Computed values

Task: estimate the SevenNet-l3i5 (machine-learned potential) result for Mg2InGa3O8 (R-3m).
Answer: formation energy -2.0 eV per atom

Task: estimate the PBE result for GePb$_{7}$ (P-43m) (remark: without LO-TO splitting).
Answer: highest zone-center phonon frequency 151 cm⁻¹

Q: What does MEAM (force field) give for MnFeNi6 (P4/mmm) (+1.6% uniaxial strain along [001])?
A: The energy relative to the unstrained cell is 1.449 meV/atom and the uniaxial stress, positive in tension is 2.602 GPa.

Q: What does PET-MAD-S 1.6+D3(BJ) (machine-learned potential) give for antimony(III) telluride (Sb$_{2}$Te$_{3}$) (R-3m) (+0.5% (0001) biaxial strain)?
A: The lowest optical phonon at the zone centre (negative if imaginary) is 50.49 cm⁻¹.

Task: estimate the r2SCAN result for KMn$_{4}$F$_{13}$ (I-4).
Answer: largest spin moment on one atom 3.780 μB

Q: What does SCAN give for GaBNP (P3m1) (in the unit cell of AlBNP)?
A: The theoretical smallest direct gap is 0.896 eV.

Q: What does PBE give for ordered Zr$_{0.5}$Ti$_{0.5}$Si (P2$_{1}$/m) (-0.8% (001) biaxial strain)?
A: The longest distance from Si to its first shell of neighbours is 2.866 Å and the strain normal to the (001) plane is 0.698 %.

Q: What does PBE+U give for Pd$_{3}$Fe$_{2}$Ge$_{4}$O$_{14}$ (P321)?
A: The volume is 12 Å³ per atom.

Q: What does r2SCAN give for Co$_{3}$Ni$_{3}$Cd$_{2}$N$_{2}$ (P4mm) (remark: doubtful: it includes the strain energy of another functional's geometry)?
A: The formation energy is 0.0 eV per atom.

Task: estimate the PBEsol result for HgZnSSe (P3m1).
Answer: lattice constant a 4.018 Å, lattice constant c 6.785 Å, density 6.599 g/cm³ and mean distance to the nearest neighbour 2.438 Å

Q: What does PBEsol give for AlSc4InN6 (C2/m)?
A: The lowest optical phonon at the zone centre (negative if imaginary) is 145.3 cm⁻¹.

Q: What does PET-OMat-S (machine-learned potential) give for InGaAlAs$_{3}$ (Pmm2)?
A: The volume is 26 Å³ per atom.

Q: What does PBEsol give for YGa$_{3}$ (Pm-3m) (remark: doubtful)?
A: The mean Fermi velocity is 7.588 10⁵ m/s.

Q: What does PBE+D3 give for PbSn9 (C2)?
A: The density of states at the Fermi level is 0.455 states/eV per atom.

Task: estimate the MACE-MPA-0 (machine-learned potential) result for YScO3 (P63/mmc).
Answer: shear modulus (Hill average) 63.95 GPa, Young's modulus (Hill average) 166.6 GPa, energy relative to the R-3 structure -23.77 meV/atom, Poisson's ratio (Hill average) 0.302, longitudinal speed of sound in a polycrystal 7.195 km/s and transverse speed of sound in a polycrystal 3.831 km/s

Task: estimate the PBE result for Ta$_{3}$SbSe$_{10}$ (P4mm).
Answer: formation energy -0.1 eV per atom

Q: What does LAK give for Zr2Si3C4Ge (P3m1)?
A: The density of states within about 0.2 eV of the Fermi level is 0.139 states/eV per atom.

Q: What does LDA give for MgGe$_{2}$SnS$_{5}$ (P3m1)?
A: The formation energy is -0.6 eV per atom.

Q: What does r2SCAN give for hexagonal Na3Sb (P63/mmc) (+1.5% biaxial strain in the (0001) plane)?
A: The mean electron effective mass is 0.11 electron masses.

Task: estimate the PBE+D3(BJ) result for ordered AlSe$_{0.5}$S$_{0.5}$ (R3m).
Answer: static dielectric constant 8

Task: estimate the HSE06 result for CsCu$_{2}$I$_{3}$ (Cmcm) (+2.25% (010) biaxial strain).
Answer: theoretical smallest direct gap 3.441 eV

Task: estimate the PBEsol result for NaCuI$_{2}$O$_{6}$ (Pc).
Answer: mean electron effective mass 0.69 electron masses

Task: estimate the r2SCAN+rVV10 result for SiC (P63/mmc) (remark: doubtful: it includes the strain energy of another functional's geometry).
Answer: formation energy 0.5 eV per atom
As measured, SiC (phase not stated) has a formation enthalpy of -65.3 kJ/mol (298 K).

Task: estimate the PBE+D3(BJ) result for MgZnI4 (P2/m).
Answer: mean electron effective mass 0.55 electron masses